GGA-PBE predicts that Mo substituting for Nb in HfNbW2C3 (space group R3m) (1 in 4) has a density of states within about 0.4 eV of the Fermi energy of 0.337 states/eV per atom.
GGA-PBEsol gives Nb_{Al} (q = 0) in niobium aluminum carbide Nb3AlC2 (space group P63/mmc) (48 atoms/cell) a density of states within about 0.4 eV of the Fermi energy of 0.355 states/eV per atom.
GGA-PBEsol predicts that the (11-20) face of LuYPCl (space group R3m) (3.9 Å thick) has a mean NN distance of 2.587 Å, a distance between the top and bottom atomic planes of the slab of 2.774 Å and a closest atom–atom distance of 2.562 Å.
PBE0@PBE gives the (100) surface of GeSiN2O (space group P21) (19.2 Å film) a calculated E_gap of 5.2 eV.
GGA-PBE predicts that the (010) face of TaW2Mo2 intermetallic (space group Fmm2) (9.1 Å thick) has a mean NN distance of 2.712 Å, a distance between the top and bottom atomic planes of the slab of 6.992 Å and a closest atom–atom distance of 2.680 Å.
GGA-PBEsol predicts that the (010) face of indium gallium aluminum nitride InGa2Al3N6 (space group Cm) (14.4 Å thick) has an electron affinity (EA) of 3.9 eV.
HSEsol gives ordered Hf0.5Ti0.5O2 (space group P21/m) a calculated E_gap of 4.8 eV. Measurements on Hf0.5Ti0.5O2 (orthorhombic, Pbcn) find an optical gap of 3.42 eV (film, as deposited, indirect allowed transition, XPS Hf:Ti 0.48:0.52, optical absorption).
r²SCAN+D4 gives BiSbP2O8 (space group Pm) an enthalpy of formation of -2.1 eV/atom.